When In substituting for Ga in Ti6Ga2P in P-62m (1 in 6) is calculated with optB86b-vdW (remark: doubtful: it includes the strain energy of another functional's geometry), the energy of substitution is 1.1 eV.
When Mg8LaSb6 (10-11) in R-3 (d_slab = 13.3 Å) is calculated with HSE06 hybrid DFT, the DOS near EF (about ±0.2 eV) is 0.329 states/eV per atom.